2H-WSe2 (space group P63/mmc), O on Se's site next to interstitial H, 2H polytype, at the measured lattice, charge 0, C3v symmetry, local vibrational mode: the 3rd highest of 4
functional: r2SCAN
kinetic energy distribution (KED) fraction for the O atom in the defect: 0.86
kinetic energy distribution (KED) fraction for the H atom in the defect: 0.06
largest single-atom fractional contribution to the mode kinetic energy among the 3 W neighbors 2.19 Å away from the O of the defect: 0.03
2nd highest kinetic energy distribution (KED) fraction among the 3 tungsten atoms 2.19 Å from the defect's oxygen: 0.02
fraction of the mode's kinetic energy on a W atom 2.19 Å from the defect's O atom (3rd largest fraction among 3 such atoms): 0.02
angle between the c axis and the displacement of the defect O atom: 2 °

gaseous GeMe3(CF3), name: trimethyl(trifluoromethyl)germane
functional: binary-encounter-Bethe (BEB) theory on G0W0 levels//ωB97X-D3(BJ)
remark: this method missed its lab check
peak total electron-impact ionisation cross-section: 17.2 Å²

amorphous SiO2 with 4.1 OH per nm², reaction O-H* + O-WCl5* → (O)2WCl4* + HCl (later ligand exchange; following O-H* + WCl6 → O-WCl5* + HCl; the grafted W is bonded to one O of the surface), 1.45 nm² cell
functional: ωB97M-V//r2SCAN+rVV10
remark: not checked against measurements; may be largely strain; one patch of a glass that a learned potential made
energy of reaction to the separated products: 0.69 eV
pre-desorption reaction energy (to adsorbed products): 0.40 eV
ΔE_des of the gaseous product: 0.29 eV

TiAl3 (space group I4/mmm), P trapped at a vacancy of Al, energetically preferred Al site, P adjacent to 4 Ti and 8 Al, includes forming the vacancy, phosphorus uptake from PH3 giving off H2, removed atom going to pure aluminum
functional: r2SCAN+rVV10 on rescaled r2SCAN geometries
remark: not checked against measurements
dissolution energy neglecting zero-point vibrations: -0.67 eV
dissolution energy with r2SCAN zero-point correction: -0.86 eV

Si(100)-(2×1), with one H on each dimer atom, band of the bend of CH bonded to two C and Ru (mixed with the C-C stretch of CH bonded to two C and Ru; wag of CH2 bonded to two C; the highest in wavenumber of 5 such; one mode per cell) at the reacting site after the step Si-H* + Ru(EtCp)(dmpd) → Si-Ru(EtCp)* + Hdmpd (dmpd = 2,4-dimethylpentadienyl), 1.2 nm² cell
functional: r2SCAN+rVV10
remark: not checked against measurements; the product may have lower forms
IIR per cell (E ⊥ surface): 5.3 km/mol

bare Mo(110), band of the scissor of CH2 bonded to C and three Mo (one mode per cell) at the reacting site after the step ZnEt2 → ZnEt* + Et*, 1.1 nm² cell
functional: rev-vdW-DF2
remark: not checked against measurements; the product may have lower forms
IIR per cell (E ⊥ surface): 0.9 km/mol

Ru(10-10) + 17.4 N/nm² (adsorbed on the bare surface), lateral cell area of 0.92 nm²
functional: r2SCAN+rVV10
remark: a rebuilt layer, which a real surface needn't reach; from a provisional projection; r2SCAN+rVV10's magnetism here may be an artefact
initial-state average ICOHP of the back bonds to Ru left unbroken, for surface Ru that gains 1 added N neighbours: -1.50 eV
average back-bond ICOHP to Ru after surface modification (unbroken bonds, surface Ru with 1 added N): -1.34 eV

ordered Hf0.5Zr0.5O2 (space group Pc), Ga_{Hf}-La_{Zr}, polar orthorhombic phase, Hf and Zr in alternate (001) planes, charge -1, spin 1/2, about C1 symmetry, nucleus: O with 2 Zr at 2.04 to 2.17 Å and 1 Hf at 2.13 Å, 2.58 Å from the atom with the most spin
functional: r2SCAN on HSE06 geometries
remark: this charge is never the stable one; in a test radical the isotropic part was over 25% off the all-electron value
¹⁷O hyperfine coupling (Axx + Ayy + Azz)/3: -10.2 MHz
anisotropic ¹⁷O hyperfine coupling constant b (A∥ = a + 2b): -8.76 MHz

amorphous InGaZnO_x (In/Ga/Zn molar ratio 1/1/2), In atom (neighbours O at 2.10, 2.12, 2.23, 2.24 and 2.26 Å; nearest metal Ga at 3.11 Å; 1.98 Å from the defect) at an O vacancy with one H 3.6 Å away (charge 0; as H on metal; the missing O was bonded to 1 In, 1 Ga and 2 Zn; the metals nearest to the vacant site are In at 2.0 Å, In at 2.0 Å, Zn at 2.1 Å, Ga at 2.6 Å and Zn at 3.3 Å)
functional: HSE06 on r2SCAN geometries
remark: not checked against measurements; a learned potential made the glass; it may ionize in a larger cell; this method's Ga and In couplings were 30 to 70% too small in two measured radicals; the isotropic part lacks core polarization; this form is never the stable one in HSE06
isotropic hyperfine constant A_iso of ¹¹⁵In: 1479 MHz
smallest-magnitude eigenvalue of the In-115 hyperfine matrix: 1435 MHz
intermediate-magnitude principal value of the ¹¹⁵In hyperfine tensor: 1442 MHz
largest-magnitude principal value of the ¹¹⁵In hyperfine tensor: 1559 MHz

hydroxylated monoclinic HfO2(-111) surface (2.3 terminal OH/nm², 2.3 bridging OH/nm²), Cl atom (bonded to W; accepting an H bond from O; one of 2 alike) of intact adsorbed WCl6, at a coverage of 0.76/nm²
functional: r2SCAN on r2SCAN+rVV10 geometries
remark: at best metastable, as a reacted form is lower; a bond of the surface opens; less sure, as electrons probably drifted into a level that the hole pulls down
Bader charge on core-ionised Cl, counting the hole's positive charge: 0.09 e
change in adsorbate Bader electron population from the ground state to the core-hole state (overestimates electron transfer): 0.24

bare Ta(110), C atom (in C14H17Ru; bonded to H and 2 C, and to 2 Ta of the surface) of reacted Ru(EtCp)2 (split into C14H17Ru (on Ta) and H (on Ta)), coverage 0.81 per nm²
functional: r2SCAN+rVV10
remark: other products may be lower
bond length d(C-H): 1.10 Å
smallest bond length d(C–C): 1.44 Å
max. C-C bond distance: 1.49 Å
shortest C(adsorbate)–Ta(surface) bond length: 2.39 Å
maximum bond length r_max(C–Ta_surf): 2.46 Å
z coordinate relative to the highest non-hydrogen atom of the slab without adsorbate: 2.0 Å

amorphous InGaZnO4, O atom (bonded to 1 In and 2 Ga; 3.55 Å from the defect) at an O vacancy with one H 2.7 Å away (charge -1; as H on metal; the missing O was bonded to 1 In and 2 Zn; the metals nearest to the vacant site are Zn at 1.2 Å, Zn at 1.8 Å, In at 2.3 Å, Ga at 2.9 Å and Ga at 2.9 Å)
functional: LAK on r2SCAN geometries
remark: such values missed their lab check; a learned potential made the glass; metals trap two of the electrons, and in HSE06 such forms are almost never as stable as charge +1
¹⁷O NMR quadrupolar coupling parameter C_Q: 5.04 MHz